Calculated properties

We ran BLYP on the (11$\bar{2}$0) face of ruthenium bismuth oxide (Ru$_2$BiO$_6$) (P$\bar{3}$1m, trigonal) (5.2-Å-thick slab) and found that its DOS near E$_F$ (about ±0.2 eV) is 0.646 states/eV per atom.
We ran r²SCAN on tantalum molybdenum silicide (TaMo$_2$Si$_6$) (C2/m, monoclinic) and found that its DOS near E$_F$ (about ±0.2 eV) is 0.282 states/eV per atom.
When the (100) face of V$_8$Ni intermetallic (I4/mmm, tetragonal) (8.7-Å-thick slab) is calculated with GGA-PBEsol (remark: doubtful: the cells may be in different spin or electronic states, so their differences needn't come from the stated change), the DOS near E$_F$ (about ±0.2 eV) is 1.456 states/eV per atom.
When the (100) surface of HfTaC2 (P4/nmm) (6.4 Å film) is calculated with GGA-PBEsol, the DOS near E$_F$ (about ±0.2 eV) is 0.457 states/eV per atom.
When a (010) film of Ce2Ru2Al (about 10 Å thick, with La for the outermost Ce) is calculated with r²SCAN, the DOS near E$_F$ (about ±0.2 eV) is 0.869 states/eV per atom.
When the (010) face of Pt$_6$Cu$_5$Al intermetallic (Cmmm, orthorhombic) (11.7-Å-thick slab) is calculated with GGA-PBEsol, the DOS near E$_F$ (about ±0.2 eV) is 0.539 states/eV per atom.
When the (101) face of Mg$_3$PtAu$_2$ intermetallic (P4/mmm, tetragonal) (6.0-Å-thick slab) is calculated with r²SCAN, the DOS near E$_F$ (about ±0.2 eV) is 0.352 states/eV per atom.
We ran r2SCAN+rVV10 on the (100) face of barium iron rhodium arsenide (BaFeRhAs$_2$) (I$\bar{4}$m2, tetragonal) (7.9-Å-thick slab) and found that its DOS near E$_F$ (about ±0.2 eV) is 0.475 states/eV per atom, its spin polarization near E$_F$ is 35.13 % and its largest single-site spin moment (m$_{max}$) is 2.644 μ_B.
We ran r²SCAN on the (101) face of Sc$_3$Co$_2$Zn intermetallic (P4/mmm, tetragonal) (8.9-Å-thick slab) and found that its DOS near E$_F$ (about ±0.2 eV) is 0.868 states/eV per atom.
When the (10$\bar{1}$0) face of LuIrSn intermetallic (P$\bar{6}$2m, hexagonal) (12.9-Å-thick slab) is calculated with HSE06 (remark: doubtful), the DOS near E$_F$ (about ±0.2 eV) is 0.487 states/eV per atom.
When the (0001) surface of Fe2Ga3 (P-3m1) (4.9 Å film) is calculated with HSEsol, the DOS near E$_F$ (about ±0.2 eV) is 0.343 states/eV per atom, the spin polarization near E$_F$ is -21.52 % and the largest single-site spin moment (m$_{max}$) is 2.663 μ_B.
When the (010) face of VCr$_5$ intermetallic (Cmmm, orthorhombic) (12.0-Å-thick slab) is calculated with GGA-PBEsol, the DOS near E$_F$ (about ±0.2 eV) is 0.788 states/eV per atom.
We ran r²SCAN on the (110) CsCl-type CaHg surface (10.5-Å-thick slab) and found that its DOS near E$_F$ (about ±0.2 eV) is 0.666 states/eV per atom.
When the (110) face of hafnium nickel carbide (Hf$_2$NiC) (Cmcm, orthorhombic) (13.1-Å-thick slab) is calculated with HISS, the DOS near E$_F$ (about ±0.2 eV) is 0.365 states/eV per atom.
We ran TASK on the (100) face of copper indium antimonide (Cu$_2$In$_2$Sb) (C2/m, monoclinic) (17.2-Å-thick slab) and found that its DOS near E$_F$ (about ±0.2 eV) is 0.313 states/eV per atom.
When the (010) face of yttrium tin telluride (Y$_4$SnTe$_4$) (C2/m, monoclinic) (6.4-Å-thick slab) is calculated with SCAN+rVV10, the DOS near E$_F$ (about ±0.2 eV) is 0.531 states/eV per atom.
When the (11$\bar{2}$0) face of scandium zirconium nitride (Sc$_2$ZrN$_2$) (R$\bar{3}$m, rhombohedral) (9.6-Å-thick slab) is calculated with GGA-PBEsol, the DOS near E$_F$ (about ±0.2 eV) is 0.609 states/eV per atom.
We ran GGA-PBEsol on the (001) face of ScTaGa intermetallic (P4/nmm, tetragonal) (14.9-Å-thick slab) (remark: doubtful) and found that its DOS near E$_F$ (about ±0.2 eV) is 0.589 states/eV per atom.
We ran HSE12s on the (110) face of TaPt intermetallic (P4/nmm, tetragonal) (14.2-Å-thick slab) (remark: doubtful) and found that its DOS near E$_F$ (about ±0.2 eV) is 0.538 states/eV per atom.
We ran r2SCAN+D3(BJ) on Sr$_2$RhGa intermetallic (R3m, rhombohedral) and found that its DOS near E$_F$ (about ±0.2 eV) is 0.668 states/eV per atom.
We ran rev-vdW-DF2 on the (11$\bar{2}$0) face of BaAuSn intermetallic (P6$_3$/mmc, hexagonal) (4.7-Å-thick slab) and found that its DOS near E$_F$ (about ±0.2 eV) is 1.175 states/eV per atom.
When a (010) film of Au2Zn2Al (about 14 Å thick (on the ordered crystal's own axes)) is calculated with WC, the DOS near E$_F$ (about ±0.2 eV) is 0.355 states/eV per atom.
When the (11$\bar{2}$0) face of niobium vanadium gallium carbide (Nb$_3$VGa$_2$C$_2$) (P3m1, trigonal) (7.7-Å-thick slab) is calculated with LDA, the DOS near E$_F$ (about ±0.2 eV) is 0.723 states/eV per atom.
We ran r²SCAN on Sr$_2$Cu intermetallic (I4/mmm, tetragonal) and found that its DOS near E$_F$ (about ±0.2 eV) is 0.973 states/eV per atom and its mean Fermi velocity ⟨v$_F$⟩ is 4.017 10⁵ m/s.
We ran SCAN+rVV10 on a (001) film of Pd2Te (about 12 Å thick, with Ni for the outermost Pd) and found that its DOS near E$_F$ (about ±0.2 eV) is 0.670 states/eV per atom.
When Au$_5$Ag$_4$Al intermetallic (P4/mmm, tetragonal) is calculated with v2-sregTM, the DOS near E$_F$ (about ±0.2 eV) is 0.268 states/eV per atom.
When the (100) surface of Ag8Al (I4/mmm) (12.8 Å film) is calculated with r2SCAN+D4 (remark: doubtful), the DOS near E$_F$ (about ±0.2 eV) is 0.276 states/eV per atom.
We ran vdW-DF2 on the (10-10) surface of Mg3RuPd2Sn3 (P-62m) (13.1 Å film) and found that its DOS near E$_F$ (about ±0.2 eV) is 0.552 states/eV per atom.
We ran GGA-PBEsol on the (110) surface of VMo3 (Fm-3m) (6.5 Å film) (remark: doubtful) and found that its DOS near E$_F$ (about ±0.2 eV) is 1.193 states/eV per atom.
When the (110) face of Z phase (NbCrN) (10.6-Å-thick slab) is calculated with optB88-vdW, the DOS near E$_F$ (about ±0.2 eV) is 0.467 states/eV per atom.
We ran r2SCAN+SOC on the (110) face of MgAgSn intermetallic (F$\bar{4}$3m, cubic) (4.6-Å-thick slab) (remark: doubtful) and found that its DOS near E$_F$ (about ±0.2 eV) is 0.535 states/eV per atom.
When the (100) surface of Ti2Nb3Ru5 (C2/m) (19.4 Å film) is calculated with GGA-PBEsol, the DOS near E$_F$ (about ±0.2 eV) is 0.752 states/eV per atom.